Simulation summary

Formula  Space group  Method  Remark  Hole effective mass mh* harmonically averaged over directions [m0]
monoclinic ordered MgSnSi₀.₅Ge₀.₅O₅  Cm  r2SCAN meta-GGA  doubtful  2.905